First-principles data

crystal & space group & case & method & calculated band gap [eV] \\
\hline
AgAuCl$_4$ (silver tetrachloroaurate) & C2/m, No. 12 & +4.5% uniaxial strain along [001], other dimensions held & GW (G0W0@PBE) & 2.80 \\
Rb2O8IBr & I-4m2 & - & rSCAN & 3.37 \\